First-principles data

1. alpha-quartz germanium oxide (space group P3221, no. 154): DFT-LDA calculated smallest direct gap 3.175 eV; vs expt.: band gap = 6.6 eV (hexagonal, quartz type)
2. GeZrO3 (space group I4/m), at 1 GPa: DFT-LDA calculated smallest direct gap 1.683 eV